First-principles data

ordered NiGa0.5Al0.5 [Fm-3m, No. 225] / DFT-PBEsol / unit-cell edge length a 5.732 angstrom / mass density 7.550 g/cm3 / nearest-neighbor distance averaged over all atoms 2.482 angstrom
GeSi3C [R3m, No. 160], +3.6% (0001) biaxial strain / DFT-PBE / unit-cell edge length a 3.737 angstrom / lattice parameter c 44.61 angstrom / mass density 3.119 g/cm3 / nearest-neighbor distance averaged over all atoms 2.164 angstrom / shortest Si nearest-neighbour distance 1.910 angstrom / d_max from Si to its first coordination shell 2.432 angstrom
MnSeTe [P21/c], +1.2% uniaxial strain along [001] / DFT-PBEsol / unit-cell edge length a 6.101 angstrom / length of lattice vector b 6.158 angstrom / lattice parameter c 6.311 angstrom / mass density 7.348 g/cm3 / nearest-neighbor distance averaged over all atoms 2.473 angstrom / shortest Te nearest-neighbour distance 2.525 angstrom
La2MnAlO6 [P4/mmm] / DFT-PBEsol / unit-cell edge length a 3.815 angstrom / lattice parameter c 7.569 angstrom / mass density 6.868 g/cm3 / nearest-neighbor distance averaged over all atoms 2.049 angstrom / shortest Mn nearest-neighbour distance 1.908 angstrom / d_max from Mn to its first coordination shell 1.923 angstrom